{"formula": "hexagonal KSrBe2(BO3)2F", "sg": "#176", "xc": "r²SCAN", "Pugh's ratio B/G": 2.24, "longitudinal elastic wave velocity (vl) [km s⁻¹]": 7.26, "vt [km s⁻¹]": 3.84, "average speed of sound [km s⁻¹]": 4.29, "Debye temperature TD [K]": 567, "minimum phonon thermal conductivity [W m⁻¹ K⁻¹]": 1.6}